Computed values

CoMgPt2 (space group C2/m) by DFT-r2SCAN => net magnetic moment μ 0.6 μB per atom
Al6CoNi2PtRu2 (space group I4mm) by SCAN => net magnetic moment μ 0.1 μB per atom
CdF6In2Mn (space group Fm-3m) by OFR2 (remark: not the ground state) => net magnetic moment μ 0.5 μB per atom
NiPt5 (space group Amm2) by DFT-PBEsol => net magnetic moment μ 0.3 μB per atom
GeNi2Ru2Si (space group P4mm) by LAK => net magnetic moment μ 0.6 μB per atom
CrF6Mg (space group R-3) by DFT (LDA) => net magnetic moment μ 0.2 μB per atom
CrRuTiZr (space group P4mm) by DFT-r2SCAN => net magnetic moment μ 0.4 μB per atom
O6PbRuSc2 (space group R3), ε_biax = +2% in the (0001) plane, all other strains zero by r2SCAN+rVV10 => net magnetic moment μ 0.2 μB per atom